The (20-21) surface of SmPdCd in P-62m was studied in r²SCAN, where its E_surf equals 1.09 J/m2.
Within r²SCAN, the (021) surface of alpha-PbO2-type SnO2 in Pbcn is found to have an E_surf of 1.55 J/m2.
Within r²SCAN, the (112) surface of SnBeCu2Te4 in I-4, No. 82 (remark: may be polar) is found to have an E_surf of 0.38 J/m2.
Within r²SCAN, the (110) surface of SnNi4Sb12 in Im-3, No. 204 (NM calculation) is found to have an E_surf of 0.41 J/m2.
Within r²SCAN, the (21-30) surface of Zn4CaO5 in P3m1, No. 156 is found to have an E_surf of 0.82 J/m2.
Within PBEsol, the (112) surface of MnZrSi2 in Immm, No. 71 is found to have an E_surf of 2.41 J/m2.
The (01-12) surface of SnAg3Te3 in R-3, No. 148 was studied in r²SCAN, where its E_surf equals 0.27 J/m2.
Within r²SCAN+U, the (10-17) surface of NiSnO3 in R-3 is found to have an E_surf of 1.19 J/m2.
Within r²SCAN, the (11-1) surface of SnNa4Ge2S6 in C2, No. 5 is found to have an E_surf of 0.36 J/m2.
The (21-30) surface of wurtzite BP was studied in r²SCAN+rVV10, where its E_surf equals 1.94 J/m2.
The (10-11) surface of Bi3Sn10In3 in P-62m, No. 189 was studied in r²SCAN+rVV10 (remark: perhaps lowered by a distortion), where its E_surf equals 0.37 J/m2.
Within r²SCAN, the (0001) surface of Sn2Nb3Ti3 in R32, No. 155 is found to have an E_surf of 1.86 J/m2.
The (2-1-16) surface of ZrSc8N6 in R-3, No. 148 was studied in r²SCAN, where its E_surf equals 1.39 J/m2.
The (11-1) surface of SnAu2Na2 in C2/c, No. 15 was studied in r²SCAN, where its E_surf equals 0.49 J/m2.
Within r²SCAN, the (001) surface of BeCdGe2Sb4 in I-4 (remark: may be polar) is found to have an E_surf of 0.67 J/m2.
Within r²SCAN, the (100) surface of Sc5Rh in C2/m is found to have an E_surf of 1.17 J/m2.
The (112) surface of BiPS4 in Ibca was studied in r²SCAN+rVV10, where its E_surf equals 0.29 J/m2.
Within r²SCAN+U, the (110) surface of CuRbO2 in Cmcm, No. 63 is found to have an E_surf of 0.21 J/m2.
The (001) surface of Ni2RhS4 in Imma was studied in r²SCAN+rVV10, where its E_surf equals 0.92 J/m2.
The (11-23) surface of Ti3N2 in R-3c was studied in PBEsol, where its E_surf equals 2.42 J/m2.
Within r²SCAN, the (100) surface of Bi7Ta3O18 in C2/m is found to have an E_surf of 0.75 J/m2.
Within r²SCAN+rVV10, the (0001) surface of Al2Se3 in R-3m, No. 166 is found to have an E_surf of 0.14 J/m2.
Within r²SCAN, the (100) surface of ZnCd2O3 in Imm2, No. 44 is found to have an E_surf of 0.92 J/m2.
Within r²SCAN, the (110) surface of Al2Ag3K in Cmcm, No. 63 (a different cut) is found to have an E_surf of 0.75 J/m2.
The (105) surface of Dy2CO in I41/amd, No. 141 was studied in r²SCAN, where its E_surf equals 1.41 J/m2.
Within r²SCAN, the (31-1) surface of Sc3Se2S2 in C2/m, No. 12 is found to have an E_surf of 0.51 J/m2.
The (112) surface of NiIrSi in Pnma (no spin) was studied in r²SCAN, where its E_surf equals 2.07 J/m2.
The (111) surface of NiSc2As in P21/m, No. 11 (NM calculation) was studied in PBEsol, where its E_surf equals 1.24 J/m2.
Within r²SCAN, the (301) surface of MnIrO4 in I41md (remark: may be polar) is found to have an E_surf of 1.74 J/m2.
The (0001) surface of ScPtAl in P63/mmc was studied in r²SCAN, where its E_surf equals 1.45 J/m2.
The (130) surface of ThCuKS3 in Cmcm, No. 63 was studied in r²SCAN, where its E_surf equals 0.48 J/m2.
The (01-14) surface of GaCu2Y3 in P-3m1, No. 164 was studied in r²SCAN, where its E_surf equals 1.15 J/m2.